PET-OMat-S (machine-learned potential) run on Na₄ClF₃ in Pm3̄m (remark: doubtful: the cell and its end members may not have kept one structure) finished: NaCl–NaF mixing energy (Fm3̄m endmembers as reference) = 112.4 meV atom⁻¹
PET-OMat-S (machine-learned potential) run on Na₂ClF in P4/mmm (remark: doubtful: the cell and its end members may not have kept one structure) finished: NaCl–NaF mixing energy (Fm3̄m endmembers as reference) = 120.8 meV atom⁻¹
DFT (PBEsol) run on Na₄Cl₃F in Pm3̄m (remark: doubtful: the cell and its end members may not have kept one structure) finished: NaCl–NaF mixing energy (Fm3̄m endmembers as reference) = 80.50 meV atom⁻¹